DFT (r2SCAN) gives Al2 Ni1 Pt6 (Fmmm, orthorhombic) a mean Bader basin volume (Ni) of 10.2 Å³, a mean Bader basin volume (Pt) of 18.2 Å³ and a mean Bader basin volume (Al) of 4.4 Å³.